When TaON (C2/m) is calculated with HSE06, on the structure from r2SCAN, the high-frequency dielectric constant (HSE06) is 6.14.
When jimboite (Mn3(BO3)2) is calculated with HSE06, on the structure from r2SCAN+U, the high-frequency dielectric constant (HSE06) is 3.30.
When rhombohedral Ni2InSbO6 (R3, No. 146) is calculated with HSE06, on the structure from r2SCAN+U, the high-frequency dielectric constant (HSE06) is 4.26.
When monoclinic RbFeTi3O8 (Cm, No. 8) is calculated with HSE06, on the structure from r2SCAN+U, the high-frequency dielectric constant (HSE06) is 4.84.
We ran HSE06, on the structure from r2SCAN on monoclinic In2Ga4O9 (C2/m, No. 12) and found that its high-frequency dielectric constant (HSE06) is 3.65.
When tetragonal Ba5Bi2O2 (P4/mmm, No. 123) is calculated with HSE06, on the structure from r2SCAN, the high-frequency dielectric constant (HSE06) is 7.97.
We ran HSE06, on the structure from r2SCAN+rVV10 on orthorhombic Bi2TeSe2 (Pnma, No. 62) and found that its high-frequency dielectric constant (HSE06) is 15.38.
When CdGaSbS (R3m) is calculated with HSE06, on the structure from r2SCANh, the high-frequency dielectric constant (HSE06) is 8.56.
When rhombohedral YAlCO (R-3m, No. 166) is calculated with HSE06, on the structure from r2SCAN+rVV10, the high-frequency dielectric constant (HSE06) is 6.05.
When ilmenite-type MgGeO3 is calculated with HSE06, on the structure from r2SCAN, the high-frequency dielectric constant (HSE06) is 3.30.
When orthorhombic MgSiAsP (I212121, No. 24) is calculated with HSE06, on the structure from r2SCANh, the high-frequency dielectric constant (HSE06) is 7.95.
When rhombohedral AgBiP2Se6 (R-3, No. 148) is calculated with HSE06, on the structure from r2SCAN+rVV10, the high-frequency dielectric constant (HSE06) is 8.43.
When FeO (Fm-3m) is measured, the electronic permittivity is 11.13 (298 K, IR reflectivity). We ran HSE06, on the structure from r2SCAN+U on monoclinic FeO (C2/c, No. 15) and found that its high-frequency dielectric constant (HSE06) is 4.90.
We ran HSE06, on the structure from r2SCAN+U on SrCu3Sn4O12 (Im-3) and found that its high-frequency dielectric constant (HSE06) is 4.28.
We ran HSE06, on the structure from r2SCAN+rVV10 on Ba2Bi2O5 (P21/c) and found that its high-frequency dielectric constant (HSE06) is 4.64.
When monoclinic Ca3GaN3 (C2/m, No. 12) is calculated with HSE06, on the structure from r2SCAN, the high-frequency dielectric constant (HSE06) is 5.38.
When monoclinic KSc5Se8 (C2/m, No. 12) is calculated with HSE06, on the structure from r2SCAN+rVV10, the high-frequency dielectric constant (HSE06) is 6.54.
We ran HSE06, on the structure from r2SCAN+U on tetragonal Bi2NiO6 (P42/mnm, No. 136) and found that its high-frequency dielectric constant (HSE06) is 6.17.
When orthorhombic Bi2Se2S (Pnma, No. 62) is calculated with HSE06, on the structure from r2SCAN+rVV10, the high-frequency dielectric constant (HSE06) is 13.53.
We ran HSE06, on the structure from r2SCAN+rVV10 on CaSn2O3 (Pnma) and found that its high-frequency dielectric constant (HSE06) is 5.31.
In experiments on NdGaO3 (phase not stated), the electronic permittivity is 4.08 (single crystal, 298 K, substrate crystal, infrared reflectivity dispersion analysis). When hexagonal NdGaO3 (P63cm, No. 185) is calculated with HSE06, on the structure from r2SCAN, the high-frequency dielectric constant (HSE06) is 3.84.
When zircon-type TaBO4 is calculated with HSE06, on the structure from r2SCAN, the high-frequency dielectric constant (HSE06) is 4.48.
We ran HSE06, on the structure from HSEsol on tetragonal ZnBeSe2 (I-42d, No. 122) and found that its high-frequency dielectric constant (HSE06) is 5.86.
We ran HSE06, on the structure from r2SCAN+rVV10 on orthorhombic Mg2HgS3 (Fdd2, No. 43) and found that its high-frequency dielectric constant (HSE06) is 4.68.
We ran HSE06, on the structure from r2SCAN on cubic MgSc2O4 (Fd-3m, No. 227) and found that its high-frequency dielectric constant (HSE06) is 3.49.
We ran HSE06, on the structure from r2SCAN+U on CrVO4-type VPO4 (Cmcm, No. 63) and found that its high-frequency dielectric constant (HSE06) is 3.46.
We ran HSE06, on the structure from r2SCAN on BaSr2O3 (P-3m1) and found that its high-frequency dielectric constant (HSE06) is 3.50.
When orthorhombic Sc2Mo3O12 is calculated with HSE06, on the structure from r2SCAN, the high-frequency dielectric constant (HSE06) is 3.00.
We ran HSE06, on the structure from r2SCAN+U on VO (Pmmn) and found that its high-frequency dielectric constant (HSE06) is 5.52.
We ran HSE06, on the structure from r2SCANh on rhombohedral Na2Ta4O11 (R-3c, No. 167) and found that its high-frequency dielectric constant (HSE06) is 4.40.
When cubic Gd3YO6 (Ia-3, No. 206) is calculated with HSE06, on the structure from r2SCAN, the high-frequency dielectric constant (HSE06) is 3.69.
When orthorhombic HoScO3 (Pnma, No. 62) is calculated with HSE06, on the structure from r2SCAN, the high-frequency dielectric constant (HSE06) is 4.08.